Task: estimate the r2SCAN result for interstitial F (F_i) in O2 Ru1 (#136) (another low site, F next to 2 Ru and 4 O, host O displaced off the lattice sites, 1.19 Å from the nearest ideal O site) (remark: run without spin, though r2SCAN would give the crystal moments).
Answer: nearest F–Ru separation 2.00 Å and nearest F–O separation 2.13 Å